First-principles data

compound; symmetry; case; functional; result
L12 Pt₃Sc; Pm-3m, No. 221; -; B3LYP; magnetic moment 0.1 μB per atom
monoclinic CuHgSe₂O₆; P2₁/c, No. 14; structure relaxed at the r²SCAN level; r2SCANh; calculated band gap 3.2 eV